First-principles data

Calculations on BaSrHf3S8 in No. 8 with DFT-LDA yield an excess enthalpy over a mechanical mixture of C2/m Sr2Hf3S8 and C2/m Ba2Hf3S8 of 3.628 meV atom⁻¹.